crystal & system & method & remark & result \\
\hline
amorphous SiO2 with an OH coverage of 4.1 nm⁻² & etch step (*O)2SiF2 + HCl(g) → (*O)SiClF2 + *OH (HCl breaking the Si-O back bond; once the site has reacted with 1 HF), site with one Si atom initially bonded to two F (1.57, 1.57 Å) and two O (1.61, 1.61 Å), 1.45 nm² surface cell & r2SCAN+rVV10 & this method missed its lab check on barriers; one patch of a glass that a learned potential made; one site of one small amorphous model; the surface is metastable, as it has a lower form & intrinsic activation energy (relative to the adsorbed reactant) 1.36 eV; energy of the TS referenced to the separated reactants 0.84 eV; backward reaction barrier 0.87 eV \\
H-terminated Si(111) (one H per surface Si atom) & etch step (*Si)3Si(OH) + H2O(g) → (*Si)2Si(OH)2 + *SiH (H2O breaking the Si-Si back bond), computational cell spanning 1.15 nm² in the surface plane & HSE06-D3(BJ)//r2SCAN+rVV10 with a ωB97M-V cluster correction & r2SCAN+rVV10 missed its lab check on barriers & energy barrier from the adsorbed reactants to the transition state 2.05 eV; ΔE‡ measured from the separated reactants 1.64 eV; ΔE‡_rev 1.88 eV \\